First-principles data

formula & symmetry & functional & result \\
\hline
Y₂Mo₄Al₃C₃ & C2/c & DFT-r2SCAN & Y 4d partial density of states at the Fermi level per eV per Y atom 0.52; Mo 4d partial density of states at the Fermi level per eV per Mo atom 1.08; Al 3p partial density of states at the Fermi level per eV per Al atom 0.22; C 2p partial density of states at the Fermi level per eV per C atom 0.11 \\
AsP & P3m1 & r²SCAN+rVV10 & V_zz at the As nucleus -12.3 ×10²¹ V/m²; EFG asymmetry (As) 0.00; absolute value of the nuclear quadrupole coupling constant of arsenic 92.7 MHz; max. NQR freq. (As) 46.3 MHz; V_zz at the P nucleus -5.60 ×10²¹ V/m²; EFG asymmetry (P) 0.00 \\
K₂Al₂H₂O₃ & C2/m & DFT-r2SCAN & CBM effective mass 1.30 m₀ \\
Nd₃MoO₇ & P2₁2₁2₁ & r²SCAN+U & m_h* along a 2.8 m₀; hole effective mass along b 16 m₀ \\
Mn2RhPd9 & P4/mmm & DFT-r2SCAN & density of states at the Fermi level 0.80 per eV per atom \\
C4H4N4O2Zn & P21/c & r²SCAN+rVV10 & elastic stiffness constant C44 6.6 GPa; elastic stiffness constant C55 17.1 GPa; elastic stiffness constant C66 11.1 GPa; elastic stiffness constant C15 5.6 GPa; elastic stiffness constant C25 -2.8 GPa; elastic stiffness constant C35 3.2 GPa \\
Mg₅AgIn₄ & P4/mmm & DFT-r2SCAN & ΔE_f -0.14 eV atom⁻¹ \\
Pb2ZrTiO6 & R3 & r²SCAN with spin–orbit coupling & valence-band spin splitting 6 meV; spin-orbit-induced spin splitting in the conduction band 7 meV; spin-splitting parameter α of the conduction band 0.15 eV Å \\